Simulation summary

crystal; symmetry; case; method; remark; result
reaction H2* → 2 H* on Ru(0001) precovered with 1.9 dmbd per nm²; -; 1.59 nm² cell, dmbd: 2,3-dimethylbutadiene; optB88-vdW//rev-vdW-DF2; "the same calculation in rev-vdW-DF2 missed its lab check on clean surfaces' barriers; the clean surface's cell may differ in width"; transition-state energy relative to that on the clean surface, both referenced to the gas phase 0.10 eV
bare Cu(111); -; "reaction [C4H9S]* + MoCl5 → Cl* + [C4H9S]MoCl4 at a full inhibitor layer of butanethiol (bound by BuSH → C4H9S* + ½ H2; 6.1 per nm²), less one molecule per cell,, 1.48 nm² cell"; r²SCAN+rVV10; not checked against measurements; energy of the separated products relative to the separated reactants -0.20 eV
clean (2 × 1) Si(001) surface; -; band of the scissor of AsH2 bonded to Si (one mode per cell) at the reacting site after the step AsH3(g) → AsH2* + H* (at the two atoms of one dimer (bare Si and bare Si)), cell area 2.4 nm²; DFT (PBEsol); "not checked against measurements; the product may have lower forms"; absolute IR intensity A per cell (E-field perpendicular to the surface) 0.3 km/mol
one Ca atom on suspended single-layer 1H-MoS2 with one O substituting for S on the upper side; -; TS for passing through the sheet; r²SCAN+rVV10; -; "z − z_mid, with z_mid the mid-plane of the sheet -0.20 angstrom; Ca Bader charge 1.25 e; Hirshfeld atomic spin moment, Ca 0.00 Bohr magnetons; total spin moment of the cell 0 Bohr magnetons; r_min(Ca–O) 2.07 angstrom; r_min(Ca–Mo) 2.35 angstrom"
isolated neutral S–Sr atom pair; -; lowest state found, E(AB) − E(A) − E(B); scalar-relativistic MP2; not checked against measurements; "two-body interaction energy at 1.8 Å separation 2.813 eV; two-body interaction energy at 2 Å separation -1.116 eV; two-body interaction energy at 2.2 Å separation -2.844 eV"
Σ59 (553)[1-10] symmetric tilt grain boundary in diamond-cubic Ge; -; -; DFT (r2SCAN); "from thin grains and few k-points, so it can be tenths of an eV off; may depend on the cell's size"; calculated Eg 0.19 eV
Rh(acac)2 adsorbed on Si-terminated MnP-type RhSi(011) (axes b < a < c); -; acac: acetylacetonate; r²SCAN+rVV10//rev-vdW-DF2; the same calculation in rev-vdW-DF2 missed its lab check; energy of formation from Rh(s), CH4(g), H2O(g) and H2(g) 9.04 eV
gaseous InMe(Me-amd); -; name: (N,N'-dimethylacetamidinato)(methyl)indium; ωB97X-D3(BJ); -; ZPE 4.536 eV
unimolecular decomposition of ClF3(g) to ClF2(g) and F(g); -; -; B2GP-PLYP-D3(BJ)//ωB97X-D3(BJ); not checked against measurements; D_0 1.86 eV
Si0.5Ge0.5(100)-(2×1) surface with one H on each dimer atom, after F has replaced 4.9 H per nm²; -; removal of one surface atom as SiF4(g), 1.23 nm² surface cell; rev-vdW-DF2//r²SCAN+rVV10; "not checked against measurements; a rebuilt layer, which a real surface needn't reach; an upper bound; one random arrangement of the alloy"; lowest-energy removal cost among the sites examined, any ligands taken off the surface 1.84 eV
gas-phase Co(CO)3 fragmentation yielding Co(CO)2 and CO; -; -; ωB97M-V//ωB97X-D3(BJ); "not checked against measurements; the double hybrid and the other functionals disagree"; D_0 1.14 eV
ruthenocene (RuCp2) on the adsorbate-free Co(0001) surface; -; associative (non-dissociative) adsorption at 1.19 nm⁻²; vdW-DF2; "the same calculation in r2SCAN+rVV10 missed its lab check; at best metastable, as a reacted form is lower in r2SCAN+rVV10"; adsorbate binding energy Eb (more negative = stronger binding) -0.48 eV
ZnInGaO4; R3m; Be on Ga's site; r²SCAN with HSE06 band edges + a polaron self-interaction correction; "the host's gap may be too narrow; the carriers probably lie mostly on the host's atoms; this method missed its lab check"; "charge-state transition level (0/-) referenced to the VBM 1.49 eV; charge-state transition level (0/-) under the CBM 1.53 eV"
bare Ir(111); -; "N atom (bonded to 2 C and Sn; one of 2 alike) of intact adsorbed Sn(NMe2)4, coverage 0.98 per nm²"; RPBE ΔSCF on r²SCAN+rVV10 geometries; "not checked against measurements; partly dissociated, with a bond stretched by over 18%; at best metastable, as a reacted form is lower"; N 1s core-electron binding energy shift (ΔCEBE) relative to N attached to 2 C and one Sn in gaseous TDMASn, corrected by adding the work function of the surface without adsorbates -0.91 eV
OH-terminated amorphous SiO2 (4.1 OH nm⁻²); -; "etch step (*O)SiF3 + HBr(g) → *OH + SiBrF3(g) (HBr breaking the last Si-O back bond; once the site has reacted with 2 HF), at the Si atom initially coordinated to three F at 1.56, 1.57 and 1.57 Å and one O at 1.60 Å, breaking the 1.60 Å bond, 1.45 nm² supercell"; transition-state theory on RPBE//r²SCAN+rVV10; "r2SCAN+rVV10 missed its lab check on barriers; a lower path may exist; one patch of a glass that a learned potential made; one site of one small amorphous model; the surface is metastable, as it has a lower form"; "log base 10 of the number of barrier crossings per second per open site from the gas at 25 °C and 1 Torr -20.0; log base 10 of the number of barrier crossings per second per open site from the gas at 250 °C and 1 Torr -10.6; log base 10 of the number of barrier crossings per second per open site from the gas at 600 °C and 1 Torr -5.5"
slab model of the orthorhombic Pca21 HfO2 (001) surface (free-standing, 6 cation layers); -; c as polar axis, both surfaces F-substituted, each with 2 × (2 F for one O) per 26 Å², P+ and P− faces as cut; one-shot HSE06 on r²SCAN+rVV10 orbitals and geometries; not checked against measurements; E(parent bulk) − E(monoclinic P21/c bulk) 71.9 meV per cation